According to rev-vdW-DF2, flake-C13 adsorbed on Ru(10-15) (flake-C13: three fused rings of six bare carbon atoms, around one that they share) has a shortest bond from adsorbate C to surface Ru of 1.94 Å and a longest C-C bond length within the adsorbate of 1.50 Å.